Computed values

Within rigid-ion Morse (force field), ordered Sn0.5Ge0.25Si0.25O2 in Cmm2, No. 35 (+3% biaxial strain in the (010) plane, other dimensions held) is found to have a lowest Γ-point phonon frequency excluding acoustic modes (imaginary reported as negative) of -73.37 cm-1.